* La3Pd2Ge3 in Cmcm, No. 63: r2SCAN nearest neighbours (Ge–Ge) 2.48 Å, nearest neighbours (Pd–Ge) 2.57 Å, nearest neighbours (La–Pd) 3.09 Å, nearest neighbours (La–Ge) 3.16 Å